First-principles data

SiC (carborundum) [F-43m, no. 216], Ga_Si at the Si core of the 30° Shockley partial dislocation, Burgers vector 1/6⟨112⟩, line along ⟨110⟩, glide plane (111), core structure: glide set, with its core atoms paired along the line, one defect per 12.3 Å of line | r²SCAN (remark: not checked against measurements) | transition level above the bulk valence band (+1/-1, at the core): 1.13 eV | transition level above the bulk valence band (0/-1, in the bulk): 0.17 eV